DFT results

SrCaCu₂F₈ (I-4, no. 82), neutral interstitial H (Hᵢ), supercell of 24 atoms by PBEsol -> net spin magnetic moment per cell 3 Bohr magnetons, maximum local spin moment 0.664 Bohr magnetons
VMo₄Sn (Cmmm, no. 65) by MACE-MPA-0 (machine-learned potential) -> vt (polycrystal) 2.440 km s⁻¹, θD from elastic constants 323.8 K